At the r²SCAN level, rhombohedral Cu2Al3 (R-3m) shows an interband imaginary permittivity ε″ at 0.5 eV of 128, an interband imaginary permittivity ε″ at 0.75 eV of 85, an interband imaginary permittivity ε″ at 1 eV of 77, an interband imaginary permittivity ε″ at 1.25 eV of 45, an interband imaginary permittivity ε″ at 1.5 eV of 33 and an interband imaginary permittivity ε″ at 2 eV of 26.
At the r2SCAN+U level, monoclinic YVO3 (C2/c) shows an average Y Bader charge of 2.22 e, an average V Bader charge of 1.93 e and an average O Bader charge of -1.38 e.
According to r2SCAN+rVV10 shifted to the HSE06 gap, tetragonal CsMg4BiSb2 (P4/mmm) has a static index of refraction (electronic only) of 2.94, an ε_∞ of 8.64, an index of refraction at 589 nm of 3.57, a birefringence Δn at long wavelengths of 0.010, a birefringence value (Δn) at λ = 589 nm of 0.009 and a direct optical absorption onset E_onset at 1 μm⁻¹ of 2.08 eV.
According to r²SCAN, Sc2Au4ZnIn (R-3m) has a reflectance (λ = 450 nm) of 43 %, a reflectance (λ = 550 nm) of 53 %, a reflectance (λ = 633 nm) of 63 % and a reflectance (λ = 650 nm) of 65 %.
According to r²SCAN, orthorhombic VRhGe (Pnma) has a calculated band gap of 0.00 eV.
At the r2SCAN+rVV10 level, triclinic C8H12Br2N5ORe (P-1) shows an electric field gradient V_zz at Re of -15.7 ×10²¹ V/m², an EFG asymmetry (Re) of 0.47, a magnitude of the Re quadrupole coupling constant of 736 MHz, a position of the highest-frequency peak in the rhenium NQR spectrum of 212 MHz, an electric field gradient V_zz at O of 13.5 ×10²¹ V/m² and an EFG asymmetry (O) of 0.05.
At the r2SCAN+rVV10 level, monoclinic C16H8N6 (P2_1/c) shows an average C Bader charge of 0.26 e, an average H Bader charge of 0.10 e and an average N Bader charge of -0.83 e.
According to r2SCAN+U, triclinic Zn3Fe9(PO4)8 (P-1) has an electron effective mass m* along a direction tilted 21° from the reciprocal axis b* of 0.66 m0, an effective mass of electrons at an angle of 17° to [111] of 0.68 m0 and an effective mass of electrons at an angle of 25° to [10−1] of 0.75 m0.